DFT results

Formula  Space group  Functional  Density of states within about 0.4 eV of the Fermi energy [states/eV per atom]
Zr₂NiAs₂  P6₃/mmc  DFT-PBEsol  0.245
Zr2CN  P4/mmm  WC  0.254